Computed values

| formula | space group | method | remark | result |
|---|---|---|---|---|
| La2MgZnSe5 | No. 36 | r2SCAN meta-GGA | - | mean atoms-in-molecules (AIM) basin volume for La 21.7 Å3; mean atoms-in-molecules (AIM) basin volume for Mg 6.2 Å3; mean atoms-in-molecules (AIM) basin volume for Zn 13.6 Å3; mean atoms-in-molecules (AIM) basin volume for Se 31.4 Å3 |
| Mg3Pd4Si | No. 139 | r2SCAN meta-GGA | - | ρλ along the worst axis 10.4 ×10⁻¹⁶ Ω m² |
| Zr5Sn3P | No. 193 | r2SCAN meta-GGA | metallic, and in good metals electrons carry most of the heat | ratio of bulk to shear moduli (K/G) 1.54; P-wave velocity VP 5.46 km/s; transverse sound velocity 3.22 km/s; Debye velocity 3.57 km/s; θD 384 K; glass limit of κ_lat 0.86 W/(m·K) |
| C16H16N2O5S | No. 4 | r²SCAN+rVV10 | - | zz component of the S electric-field-gradient tensor in its principal axis system 5.24 ×10²¹ V/m²; EFG asymmetry parameter η at the S site 0.26; absolute value of the nuclear quadrupole coupling constant of sulfur 8.79 MHz; frequency of the uppermost S NQR line 4.45 MHz |
| Sr4Pt9Al13 | No. 187 | r2SCAN meta-GGA | - | density of states at the Fermi level 0.41 per eV per atom |
| Sc2Pd6Ga | No. 166 | r2SCAN meta-GGA | - | orbital-resolved DOS at EF for Sc 3d (eV⁻¹ per Sc atom) 0.46; orbital-resolved DOS at EF for Pd 4d (eV⁻¹ per Pd atom) 0.12; orbital-resolved DOS at EF for Ga 4s (eV⁻¹ per Ga atom) 0.060; orbital-resolved DOS at EF for Ga 4p (eV⁻¹ per Ga atom) 0.24 |
| CsNpTaO6 | Imma | r²SCAN+U | - | calculated smallest direct gap 2.35 eV; calculated Eg^SOC 1.94 eV |
| benitoite-type KCdP3O9 | - | r2SCAN meta-GGA | - | shortest P–O bond length 1.49 Å; shortest Cd–O bond length 2.28 Å; shortest K–O bond length 2.77 Å |